{"compound": "TiWO4", "space_group": "C2/m, no. 12", "method": "r2SCAN", "mean Ti–neighbor distance (6 nearest neighbors) [Å]": 2.035}
{"compound": "ordered Zr0.25Ti0.75Se2", "space_group": "P2/m, no. 10", "method": "r2SCAN+D3(BJ)", "mean Ti–neighbor distance (6 nearest neighbors) [Å]": 2.561}
{"compound": "TiMoS2SeTe", "space_group": "Pm", "method": "r2SCAN+D3(BJ)", "mean Ti–neighbor distance (6 nearest neighbors) [Å]": 2.520}
{"compound": "ZrTi2WC4", "space_group": "C2/m, no. 12", "method": "r2SCAN", "mean Ti–neighbor distance (6 nearest neighbors) [Å]": 2.194}
{"compound": "ZrTi2Pt4Si4", "space_group": "Imm2", "method": "r2SCAN", "mean Ti–neighbor distance (6 nearest neighbors) [Å]": 2.827}
{"compound": "Cd8Zr3TiO16", "space_group": "P2", "method": "r2SCAN", "mean Ti–neighbor distance (6 nearest neighbors) [Å]": 1.998, "mean Zr–neighbor distance (6 nearest neighbors) [Å]": 2.112}
{"compound": "ordered Hf0.5Ti0.5Pd2O6", "space_group": "C2/m, no. 12", "method": "HSE06", "mean Ti–neighbor distance (6 nearest neighbors) [Å]": 2.001, "mean Hf–neighbor distance (6 nearest neighbors) [Å]": 2.066}
{"compound": "ordered ZnZr0.5Ti0.5SnO5", "space_group": "Cm, no. 8", "method": "HSE06", "mean Ti–neighbor distance (6 nearest neighbors) [Å]": 1.991, "mean Sn–neighbor distance (6 nearest neighbors) [Å]": 2.062}
{"compound": "ordered Zr0.5Ti0.5TaSnTe6", "space_group": "P1, no. 1", "method": "rVV10", "mean Ti–neighbor distance (6 nearest neighbors) [Å]": 2.826}
{"compound": "Zr2TiSiO8", "space_group": "Pm, no. 6", "method": "HSE06", "mean Ti–neighbor distance (6 nearest neighbors) [Å]": 1.987, "mean Si–neighbor distance (6 nearest neighbors) [Å]": 1.865}
{"compound": "ordered Hf0.5Ti0.5S0.5SeTe0.5", "space_group": "Pm, no. 6", "method": "r2SCAN+D3(BJ)", "mean Ti–neighbor distance (6 nearest neighbors) [Å]": 2.621}